HSE predicts that Ga2GeO5 (Pnnm) has a calculated smallest direct gap of 4.51 eV and a calculated band gap in the presence of spin-orbit coupling of 4.51 eV. r²SCAN gives an alpha-Y2TiO5(210) slab a surface energy σ of 0.9 J/m2. Boltzmann equation in r2SCAN, with Si's mass set to 79 gives tetragonal Y2SiSe (I41/amd, #141) (temperature: 300, grain: 20, mass of: Si, mass: 79.0) a mean phonon Γ/ω at 300 K (r2SCAN BTE, atomic mass of one species altered) of 0.34 %, a relative coherence contribution to the lattice thermal conductivity at 300 K (BTE, r2SCAN, one element's mass changed) of 1.76 %, a r2SCAN BTE 4ph share of heat-carrying phonon scattering at T = 300 K with mass substitution on one element of 15.4 % and a Λ50 at 300 K (phonon BTE, r2SCAN, mass of one element changed) of 50.8 nm. r²SCAN predicts that rhombohedral KZn4Sb3O12 (R3, #146) has a mass per unit volume of 5.67 g/cm³, an energy above the convex hull of competing phases of -17 meV per atom and a cohesive energy of 4.07 eV per atom. r²SCAN gives Sc2MgN (P63/mmc) a shear modulus of elasticity of 39 GPa and a Young's modulus E of 101 GPa. Eliashberg theory (on r2SCAN's linear response, with PBEsol's spin-orbit correction) predicts that ThIr2Ge2 (P4/nmm) has an electronic heat capacity coefficient calculated with r2SCAN, after any correction for spin-orbit interaction of 9.12 mJ/(mol K²), a superconducting transition temperature from anisotropic Eliashberg theory in r2SCAN, including any correction for spin-orbit coupling of 2.7 K, a λep of 0.65, a superconducting transition temperature from isotropic Eliashberg theory of 2.4 K, a superconducting gap variation across the Fermi surface (r2SCAN, SOC-corrected where applicable) of 36 % and a clean-limit λL (r2SCAN, SOC-corrected where applicable) of 81 nm. r2SCAN+rVV10 gives the (30-31) surface of SrPt5 (P6/mmm) an E_vac − EF of 4.4 eV. G0W0@r2SCAN gives orthorhombic Hf(CN2)2 (Pbcn, #60) an onset energy of fast electron-initiated impact ionization (G0W0) of 7.63 eV, a calculated Eg (G0W0, as used in the ionization rates) of 4.60 eV and a hot-electron lifetime 15 eV above the conduction band edge (G0W0) of 1.26 fs. r2SCAN+rVV10 predicts that ScSeS (P-1) has a max. AOFM for longitudinal acoustic waves of 3308.35 10⁻¹⁵ s³/kg, a maximum n⁷p²/(ρv) for Brillouin scattering of 70606.4 10⁻⁹ m² s/kg, a mean refractive index change per unit pressure of 78.36 10⁻³ per GPa and a highest photoelastic stress coefficient of 227 per TPa. r2SCAN+U gives orthorhombic CaMnSnO4 (Imma, #74) an enthalpy of formation of -2.3 eV per atom. GGA-PBEsol gives Pd5Cd2In (I4/mmm) an intrinsic resistivity at 300 K of 7 uOhm cm. r²SCAN gives Cu4MnS4 (I-42m) a magnetic moment per atom of 0.3 μ_B/atom. phonons alone in r2SCAN, at 300 K gives rhombohedral Zr3ON (R-3, #148) an electronic mean free path ℓ at T = 300 K from r²SCAN, with any spin–orbit coupling correction included of 2.5 nm and a ρph(300 K) from r2SCAN with any SOC correction of 78.99 uOhm cm. r2SCANh gives Sr3W2O9 (C2/c) a magnetic moment per atom of 0.0 μ_B/atom. r²SCAN predicts that Ca2BiMnO6 (Cmc21) has a magnetic moment per atom of 0.2 μ_B/atom. r²SCAN predicts that trigonal Sc3Sb2Se (P-3m1, #164) has a shear modulus of elasticity of 46 GPa and a Young's modulus E of 114 GPa. r2SCAN, for the best-conducting or the mean polarisation predicts that hexagonal Sc3Pt2In3 (P-62m, #189) (remark: above a zero of ε1 at 2.71 eV that is too damped to count) has an Epl of the lowest plasmon mode (best-conducting or average polarization) of 12.45 eV. r²SCAN predicts that an orthorhombic La2Ni2Ag(010) slab (Cmmm, #65) (spin polarization neglected) has a surface energy σ of 0.8 J/m2. r²SCAN gives an orthorhombic Li2Sm2Si3(011) slab (Cmcm, #63) a surface energy σ of 1.1 J/m2. r²SCAN gives GaAl2C (P63/mmc) a line resistivity at 8 nm linewidth and 300 K (square cross-section, r2SCAN with any spin-orbit coupling correction) of 25.2 uOhm cm, a Drude relaxation time at 300 K (r2SCAN, with any spin-orbit correction) of 8.2 fs, a r2SCAN Ziman electron-phonon resistivity at 77 K, SOC-corrected where applicable of 3.59 uOhm cm, an unscreened plasma frequency (r2SCAN, spin-orbit corrected where applicable) of 5.64 eV, a phonon-limited TCR at 300 K (r2SCAN, including any SOC correction) of 0.357 % per K and a r2SCAN electrical resistivity anisotropy ratio (max/min, including any SOC correction) of 4.38. strained cells' levels (r2SCAN, without spin-orbit coupling) predicts that chalcopyrite CuAlSe2 has a valence-band deformation potential of 0.9 eV. r²SCAN gives monoclinic Rb2CeO3 (C2/m, #12) an enthalpy of formation of -2.6 eV per atom. r²SCAN predicts that an orthorhombic MnFe4Si3(100) slab (Amm2, #38) has a surface energy σ of 1.8 J/m2. r²SCAN predicts that tetragonal Mg4Pt2GaGe (P-4m2, #115) has a second-highest principal plasma energy divided by the highest of 1, an integrated solar absorptance A_sol of an optically flat surface of 41 %, a visible light transmittance of a film 10 nm thick of 20 %, a plasmonic figure of merit −ε′/ε″ at 633 nm of 0.00, a spectral reflectance at 633 nm of 55 % and a reflectance difference between polarizations at 633 nm of 11 points. r²SCAN predicts that rhombohedral LuHf4N5 (R-3m, #166) has a shear modulus of elasticity of 170 GPa and a Young's modulus E of 419 GPa. r²SCAN predicts that monoclinic Au2SiS3 (P21/c, #14) has a magnetic moment per atom of 0.0 μ_B/atom. r²SCAN gives tetragonal TiFe4Ni15 (P4/mmm, #123) an enthalpy of formation of -0.2 eV per atom. r2SCAN+rVV10 predicts that Aurivillius-phase Bi2W2O9 (Pbcn, #60) has a mass per unit volume of 8.95 g/cm³, an energy above the convex hull of competing phases of -5 meV per atom and a cohesive energy of 5.69 eV per atom. HSE predicts that orthorhombic HfSnO4 (Cmmm, #65) has a magnetic moment per atom of 0.0 μ_B/atom. Boltzmann equation in the hybrid HSE06, with Ca's mass set to 24.3 gives orthorhombic Ca2InSbN4 (Pmn21, #31) (temperature: 300, grain: 20, mass of: Ca, mass: 24.3) an average lattice thermal conductivity at 300 K for a grain size of 20 nm (BTE, HSE06, atomic mass of one element changed) of 5.47 W/m-K. HSEsol predicts that tetragonal MgCdSe2 (P-4m2, #115) has a calculated smallest direct gap of 2.40 eV, a calculated band gap in the presence of spin-orbit coupling of 2.26 eV, a mass per unit volume of 4.55 g/cm³ and an energy above the convex hull of competing phases of 16 meV per atom. r2SCAN+rVV10 gives a triclinic Pd13Ge2(212) slab (P-1, #2) an E_vac − EF of 5.1 eV.